r2SCAN+rVV10 predicts that Na2UNp2S6 [C2/m] has an E_form of -1.84 eV/atom.